Compound & Symmetry & Theory & ΔEf [eV atom⁻¹] \\
\hline
Cu5Pb2O6 & #162 & LDA & -0.8 \\